Calculated properties

Si₀.₅Ge₀.₅(100) with Si–OH and Ge–H on every dimer, alternating sides along the dimer row, N atom (bonded to 2 C and Hf, and to Si of the surface) of intact adsorbed Hf(NMe2)4, coverage 0.82 per nm²
functional: r2SCAN ΔSCF on r2SCAN+rVV10 geometries
remark: not checked against measurements; one random arrangement of the alloy; at best metastable, as a reacted form is lower
N 1s XPS chemical shift vs. N bonded to 2 C and one Hf in gaseous tetrakis(dimethylamido)hafnium: 0.52 eV
initial-state component of the N 1s XPS chemical shift with respect to N bonded to 2 C and Hf in gaseous tetrakis(dimethylamido)hafnium: 2.13 eV
core-hole screening contribution to the N 1s core-level shift with respect to N bound to 2 C and Hf in gas-phase TDMAH: -1.61 eV